Task: estimate the r2SCAN result for Y3GaC3 (Pmma).
Answer: average Bader volume per Y atom 15.9 Å3, average Bader volume per Ga atom 27.9 Å3 and average Bader volume per C atom 16.2 Å3

Task: estimate the r2SCAN result for NbNiP (Pnma).
Answer: optical dielectric constant (real part, 633 nm) 6.3 and imaginary part of the dielectric function at 633 nm 20

Task: estimate the r2SCAN result for ScMnGa5 (P4/mmm).
Answer: 4p-projected electron count per Ga site in the occupied bands 2.1 and centre of gravity of the occupied Ga 4p states with respect to the Fermi energy -3.73 eV

Task: estimate the r2SCAN result for BaZr(AsO4)2 (C2/m).
Answer: splitting of the top two valence bands 0.06 eV

Q: What does r2SCAN give for La3Ru2Zn (P4/mmm)?
A: The bare conduction-electron plasma energy Ep is 4.32 eV, the minimum principal-axis bare plasma energy ħω_p,min is 3.15 eV, the lowest-energy plasmon is 11.01 eV, the solar absorptivity of the opaque material is 41 %, the VLT (10 nm film) is 20 % and the spectral width of the indefinite-permittivity range is 0.00 eV.

Q: What does r2SCAN give for Ti4MnRh (P4/mmm)?
A: The wavelength of the reflectance dip is 410 nm and the reflectance at the dip is 50 %.

Q: What does r2SCAN give for the Mössbauer signal from 193Ir nuclei in CsAgIrF6 (C2)?
A: The Ir IS vs. Ir metal is -1.71 mm/s.

Task: estimate the r2SCAN result for ordered Mg0.5Zn0.5Ga7 (Cmmm).
Answer: bare conduction-electron plasma energy Ep 9.26 eV, minimum principal-axis bare plasma energy ħω_p,min 8.73 eV, lowest-energy plasmon 13.67 eV, plasmonic FOM (−Re ε/Im ε) at 633 nm 3.1, solar absorptivity of the opaque material 8 % and VLT (10 nm film) 8 %

Task: estimate the r2SCAN result for TaTcSi (P-62m).
Answer: 5d-projected electron count per Ta site in the occupied bands 4.1, centre of gravity of the occupied Ta 5d states with respect to the Fermi energy -3.53 eV, 4d-projected electron count per Tc site in the occupied bands 6.3, centre of gravity of the occupied Tc 4d states with respect to the Fermi energy -3.29 eV, 3p-projected electron count per Si site in the occupied bands 2.9 and centre of gravity of the occupied Si 3p states with respect to the Fermi energy -4.79 eV

Q: What does r2SCAN give for Nb3MoCo2 (Fmm2)?
A: The shear elastic modulus is 79.5 GPa, the Young's modulus of elasticity is 213 GPa, the Poisson ratio is 0.34, the crystal density is 9.10 g/cc, the K is 226 GPa and the universal elastic anisotropy index is 0.29.

Q: What does r²SCAN+rVV10 shifted to the HSE06 gap give for CsTmCdBr6 (P312) (remark: 4f levels left out)?
A: The threshold energy for direct absorption of 1 per micrometer is 4.80 eV, the computed absorption onset energy minus bandgap is 0.09 eV, the threshold energy for direct absorption of 10 per micrometer is 5.18 eV, the coefficient of direct absorption for 589 nm light is 0.00 per μm and the ideal solar cell efficiency η (thickness L = 0.5 μm, direct absorption) is 0.0 %.

Task: estimate the r2SCAN result for ordered W0.5Mo0.5O3 (R3m).
Answer: average W Bader charge 3.15 e, average Mo Bader charge 2.93 e and average O Bader charge -1.01 e